{"formula": "rutile-structured TiO2 with 1 magnesium substituted for titanium and 1 missing oxygen atom per 8 formula units", "case": "lowest-energy ordering identified, epitaxial (110) film strained biaxially by +2%, P1, parent rutile axes with a ≤ b", "xc": "PBEsol", "remark": "the same calculation in PBEsol on the r2SCAN+rVV10 structure missed its lab check; for one orientation of the dopants", "optical permittivity along a": 5.73, "optical permittivity along b": 5.92, "optical permittivity along c": 6.62}
{"formula": "ZrO2 with the monoclinic P21/c crystal structure", "case": "pinned to the (001) surface mesh of the polar phase at 0% biaxial strain, own lowest-energy film orientation", "xc": "RPA@r²SCAN on r²SCAN+rVV10 geometries", "remark": "not checked against measurements", "energy relative to the polar Pca21 film [meV per formula unit]": -34.1}
{"formula": "a-In–Ga–Zn–O with cation ratio In:Ga:Zn = 5:1:3", "case": "O atom (bonded to 3 In and 1 Zn; 2.53 Å from the defect) at interstitial H (charge +1; as a hydroxyl; nearest metals Zn at 2.2 Å, Ga at 2.4 Å, In at 2.5 Å, In at 2.8 Å and In at 2.9 Å)", "xc": "LAK on r²SCAN geometries", "remark": "such values missed their lab check; a learned potential made the glass", "quadrupole coupling C_Q of ¹⁷O [MHz]": 2.11}
{"formula": "CHCHCH(ads) → C2H2(ads) + CH(ads) on IrSi(011) with Si termination, axes b < a < c", "xc": "rev-vdW-DF2", "remark": "this method missed its lab check", "activation barrier from the adsorbed reactant [eV]": 1.81}
{"formula": "gaseous WF4⁻", "case": "doublet, anion of: tungsten tetrafluoride", "xc": "r²SCAN-D4//ωB97X-D3(BJ)", "electronic energy of the quartet relative to the doublet [eV]": 0.19}
{"formula": "bond-switch-generated a-SiO2 of normal density", "case": "reaction Si-O + HF → Si-F + H-O of one molecule with one Si-O bond, one 1.62 Å bond taken as typical, in a 157° Si–O–Si linkage with 4 O on the attacked Si and 2 Si on the leaving-group O, reactant state with the molecule nearby", "xc": "r²SCAN+rVV10", "remark": "the glass is a bond-switching model", "Bader charge of the attacked Si [e]": 3.27, "Bader charge of the leaving O [e]": -1.65, "Bader charge of the molecule's F [e]": -0.79, "Bader charge of the transferred H [e]": 0.75}
{"formula": "a-InGaZnO4", "case": "O atom (bonded to 1 In, 1 Ga and 1 Zn; 2.54 Å from the defect) at an O vacancy holding one H (charge +1; as H on metal; the missing O was bonded to 1 In and 2 Zn; nearest metals Zn at 2.0 Å, In at 2.1 Å, Zn at 2.3 Å, Ga at 2.8 Å and Ga at 3.0 Å)", "xc": "r2SCAN", "remark": "such values missed their lab check; a learned potential made the glass", "quadrupole coupling C_Q of ¹⁷O [MHz]": 5.74, "field-gradient asymmetry η": 0.43}
{"formula": "aqueous reaction Si(OH)2NH(SiH2NH)2 (ring cluster model of silicon nitride) + H3PO4 with Si–N cleavage at Si(OH)2-NH", "case": "3 extra explicit H2O, [etchant] = 1 M, associative pathway", "xc": "ωB97M-V/C-PCM//B3LYP-D4", "remark": "this method missed its lab check; the change with temperature is unreliable; ωB97M-V's Si-N barriers are far below those from measured etch rates", "log10 of the Eyring rate per bond in s⁻¹ (80 °C, 1 mol/L of etchant)": 6.3, "log10 of the Eyring rate per bond in s⁻¹ (160 °C, 1 mol/L of etchant)": 5.5}
{"formula": "the reaction Ru(CH2CHCHCH2)* + O* → Ru(CH2CHCCH2)* + OH* on Ru(10-15)", "xc": "non-spin-polarized r²SCAN+rVV10//rev-vdW-DF2 in VASP", "remark": "the same calculation in rev-vdW-DF2 missed its lab check; these minima needn't be the lowest", "forward barrier from the local minimum just before the transition state [eV]": 1.191, "reverse barrier from the local minimum just after the transition state [eV]": 0.754}
{"formula": "isolated F atom on free-standing pristine single-layer 1H-WS2", "xc": "HSE06-D3(BJ) on r²SCAN+rVV10 geometries", "remark": "r2SCAN+rVV10 missed the one such barrier measured; the atom probably desorbs more easily than it passes; partly strain, at r2SCAN+rVV10's lattice constant", "barrier to pass through the sheet from where it lands [eV]": 3.62}
{"formula": "CH3C(NH)NH2_ads on cobalt (0001)", "xc": "optB88-vdW//rev-vdW-DF2", "remark": "the same calculation in rev-vdW-DF2 missed its lab check", "adsorption energy (negative if bound) [eV]": -1.47, "formation energy (against CH4(g), NH3(g) and H2(g)) [eV]": 1.29}
{"formula": "gaseous HfCp(OMe)3", "case": "name: (cyclopentadienyl)trimethoxohafnium", "xc": "binary-encounter-Bethe (BEB) theory on Hartree-Fock orbitals with an ωB97M-V threshold", "remark": "not checked against measurements; Hartree-Fock's electronic state may differ from DFT's", "peak total electron-impact ionization cross section [Å²]": 27.0, "electron energy at the peak of the ionization cross section [eV]": 80}
{"formula": "zincite (ZnO)", "case": "Ag_Zn defect, net spin moment: 2 μB for charge +1, 1 μB for charge 0", "xc": "DD-r²SCAN", "remark": "from an extrapolated curve; such barriers missed their lab check, and real ones can be far lower", "classical capture barrier from the configuration-coordinate curves (electron capture at charge +1) [eV]": 1.93, "classical capture barrier from the configuration-coordinate curves (hole capture at charge 0) [eV]": 0.01}
{"formula": "the reaction HCOO* → CO2* + H* on Rh(211)", "xc": "harmonic transition-state theory on RPBE//rev-vdW-DF2", "log10 of the forward rate constant in s⁻¹ (200 °C)": -1.3, "log10 of the forward rate constant in s⁻¹ (300 °C)": 1.1, "log10 of the forward rate constant in s⁻¹ (400 °C)": 2.8, "log10 of the backward rate constant in s⁻¹ (300 °C, per site at unit coverages)": 5.0}
{"formula": "a-In–Ga–Zn–O with cation ratio In:Ga:Zn = 2:1:1", "case": "O atom (bonded to 2 In and 1 Ga at 1.91 to 2.14 Å), defect-free, melt-quenched sample 3", "xc": "r2SCAN", "remark": "such values missed their lab check; a learned potential made the glass", "quadrupole coupling C_Q of ¹⁷O [MHz]": 6.23, "field-gradient asymmetry η": 0.68}
{"formula": "amorphous In-Ga oxide (In:Ga = 1:2)", "case": "O atom (bonded to 2 In and 2 Ga; 3.55 Å from the defect) at an O vacancy (charge 0; the missing O was bonded to 1 In and 2 Ga; nearest metals Ga at 1.4 Å, Ga at 2.0 Å, In at 2.1 Å, Ga at 3.4 Å and Ga at 3.4 Å)", "xc": "r2SCAN", "remark": "such values missed their lab check; a learned potential made the glass", "quadrupole coupling C_Q of ¹⁷O [MHz]": -3.48, "field-gradient asymmetry η": 0.12}
{"formula": "gaseous FeOF", "case": "name: fluorooxoiron", "xc": "PBE0-D3(BJ)//ωB97X-D3(BJ)", "remark": "not checked against measurements; a ground state's spin is unsure", "vertical ionization energy [eV]": 11.08, "vertical electron affinity [eV]": 2.27, "adiabatic electron affinity [eV]": 2.31}
{"formula": "reaction [Cd(H2PO4)(H2O)5]⁺(aq) ⇌ [Cd(HPO4)(H2O)5](aq) + H⁺(aq)", "case": "ligand, in any protonation state: phosphate", "xc": "PBE0-D3(BJ)/SMD//B3LYP-D4 with no outer waters and a literature proton hydration energy", "remark": "the same calculation in ωB97M-V/SMD missed its lab check; the method's mean absolute error on like measurements is 4.1 log units", "pKa at 25 °C": 8.2}
{"formula": "gas-phase reaction CoCp(CO)(py) → CoCp(py) + CO", "case": "py: pyridine", "xc": "a collision-limit estimate on ωB97M-V//PBE0-D3(BJ)", "remark": "not checked against measurements; a ground state's spin is unsure", "log10 of an upper bound on the high-pressure rate constant in s⁻¹ (200 °C)": 6.3, "log10 of an upper bound on the high-pressure rate constant in s⁻¹ (300 °C)": 8.2, "log10 of an upper bound on the high-pressure rate constant in s⁻¹ (400 °C)": 9.5}
{"formula": "gas-phase dissociative electron attachment e⁻ + InMe3(CO) → InMe3⁻ + CO", "xc": "r²SCAN-D4//ωB97X-D3(BJ)", "remark": "not checked against measurements", "thermochemical threshold energy at 0 K [eV]": -0.15}
{"formula": "adsorbate-free W (110) facet", "case": "C atom (bonded to H and 2 C, and to W of the surface; C-C 1.43 to 1.47 Å, C-surface W 2.20 Å; one of 3 alike) of intact adsorbed benzene, surface coverage 0.88 nm⁻²", "xc": "RPBE ΔSCF on r²SCAN+rVV10 geometries", "remark": "its lab check passed, but had no case like this", "core-level C 1s binding energy (from the Fermi level, calibrated to one measured line) [eV]": 283.87}
{"formula": "ScAl", "sg": "Pm-3m", "case": "Sc_i defect", "xc": "PBEsol + transition-state theory with r²SCAN vibrations", "remark": "the same calculation in r2SCAN missed its lab check on diffusion in compounds; its lowest form is Sc on Al's site plus Al interstitial; a lower path may exist", "log10 of the defect's own diffusion coefficient in cm²/s at 300 °C": -11.5}
{"formula": "bare TiN(100) vs. a-Al2O3, σ(OH) = 7.2 nm⁻²", "case": "initial uptake of bis(tert-butylimido)bis(dimethylamido)molybdenum after the inhibitor 3-hexyne (100 Pa; a full layer wherever it stays), precursor gas at 10 Pa", "xc": "transition-state theory on rev-vdW-DF2//r²SCAN+rVV10 (no better than guessing on published processes)", "remark": "this method missed its lab check on sticking probabilities; first steps on ideal surfaces, not a film's selectivity; one patch of a glass that a learned potential made; the limits are for a further step that takes 1 s or no time; the slab has a lower form; this approach missed its lab check on selectivity; uptake on TiN(100) is rough", "lower limit of log10 of the uptake rate on TiN(100) over that on Al2O3 (250 °C)": 0.3, "lower limit of log10 of the uptake rate on TiN(100) over that on Al2O3 (350 °C)": -27.0, "upper limit of log10 of the uptake rate on TiN(100) over that on Al2O3 (250 °C)": 1.6, "upper limit of log10 of the uptake rate on TiN(100) over that on Al2O3 (350 °C)": -23.5}
{"formula": "transition state of the gas-phase ligand metathesis of NbBr5 with SiH2Cl2 yielding NbBr4Cl and SiH2BrCl", "case": "singlet pathway", "xc": "ωB97X-D3(BJ)", "Si-Br distance (forming bond) [Å]": 2.53, "Si-Br Mayer bond order (forming bond)": 0.61}
{"formula": "Al3Zr", "sg": "I4/mmm", "case": "Zr on Al's site, site of multiplicity 4 and symmetry 4mm, D023 structure", "xc": "r²SCAN + dilute-defect thermodynamics", "remark": "not checked against measurements", "effective (Arrhenius) formation energy at 300 °C (stoichiometric crystal) [eV]": 1.64, "effective (Arrhenius) formation energy at 300 °C (0.2 at.% excess Al) [eV]": 3.75, "effective (Arrhenius) formation energy at 300 °C (0.2 at.% excess Zr) [eV]": 0.00}
{"formula": "amorphous Ga-Zn oxide (Ga:Zn = 1:2)", "case": "Zn atom (neighbours O at 1.97, 1.98, 2.01, 2.15 and 2.36 Å; nearest metal Zn at 2.76 Å; 4.82 Å from the defect) at interstitial H (charge 0; as a hydroxyl; nearest metals Ga at 2.4 Å, Zn at 2.5 Å, Ga at 2.6 Å, Zn at 2.7 Å and Zn at 2.8 Å)", "xc": "HSE06 on r²SCAN geometries", "remark": "not checked against measurements; a learned potential made the glass; the isotropic part lacks core polarization; this form is never the stable one in HSE06", "isotropic ⁶⁷Zn hyperfine coupling [MHz]": 13.2, "principal ⁶⁷Zn hyperfine value (smallest in size) [MHz]": 12.6, "principal ⁶⁷Zn hyperfine value (middle in size) [MHz]": 12.9, "principal ⁶⁷Zn hyperfine value (largest in size) [MHz]": 14.2}
{"formula": "V_O near the a-Al2O3/a-InGaZn4O7 interface", "case": "5.1 Å into the amorphous Al2O3 from interface 2, total charge +2, reaction: H in the O vacancy + H on a nearby anion → the vacancy + H2", "xc": "HSE06 + transition-state theory with a kT/h prefactor", "remark": "one path at one site in one model; may include a change elsewhere in the stack; not checked against measurements", "log10 of the zero-point-corrected forward rate per second (at 125 °C)": -2.1, "log10 of the zero-point-corrected forward rate per second (at 400 °C)": 4.3, "log10 of the zero-point-corrected reverse rate per second (at 125 °C)": -1.2, "log10 of the zero-point-corrected reverse rate per second (at 400 °C)": 4.8}
{"formula": "a-In–Ga–Zn–O with cation ratio In:Ga:Zn = 10:1:1", "case": "O atom (bonded to 4 In at 2.16 to 2.19 Å), defect-free, melt-quenched sample 1", "xc": "LAK on r²SCAN geometries", "remark": "such values missed their lab check; a learned potential made the glass", "quadrupole coupling C_Q of ¹⁷O [MHz]": -1.35}
{"formula": "zinc-blende InP", "sg": "F-43m", "case": "vacancy of P, charge +1, atom: P with 4 In at 2.52 to 2.59 Å, 4.2 Å from the defect", "xc": "r2SCAN", "remark": "the vacancy's electrons may be shared out unevenly", "Bader charge of P (ground state) [e]": -0.81, "change in the Bader charge of P (from the perfect crystal) [e]": 0.01}
{"formula": "wurtzite GaN", "sg": "P6_3mc", "case": "nearest-neighbor Al_Ga–Vac_Ga pair, charge 0, spin 3/2, about Cs symmetry, nucleus: Ga with 4 N at 1.91 to 1.96 Å, 3.83 Å from the atom with the most spin, mean of 2 alike", "xc": "DD-PBE0 on HSE06 geometries", "remark": "the sign means little, as η is near 1", "quadrupole coupling eQVzz/h of ⁶⁹Ga [MHz]": 8.03}
{"formula": "OH-covered Cu2O(100) (5.6 bridging OH per nm²), a model for native Cu oxide", "case": "reaction Ru(EtCp)2 → C14H17Ru* + H* (by C-H scission, and then H2O leaves to the gas; Ru(EtCp)2 = bis(ethylcyclopentadienyl)ruthenium) at a full inhibitor layer of acetylacetone (enol) (bound by Hacac + OH* → C5H7O2* + H2O; 2.8 per nm²), less one molecule per cell,, lateral cell area 1.43 nm², under 10 Pa of gas", "xc": "transition-state theory on HSE06-D3(BJ)//r²SCAN+rVV10", "remark": "not checked against measurements; with estimated vibrations", "log10 of the net rate per site in s⁻¹, ignoring competing reactions (150 °C)": -7.1, "log10 of the net rate per site in s⁻¹, ignoring competing reactions (250 °C)": -6.0, "log10 of the net rate per site in s⁻¹, ignoring competing reactions (350 °C)": -5.1}
{"formula": "splitting of surface-bound NH into adsorbed hydrogen and nitrogen atoms on Mo(110)", "xc": "RPBE//rev-vdW-DF2", "activation barrier from the adsorbed reactant [eV]": 1.19}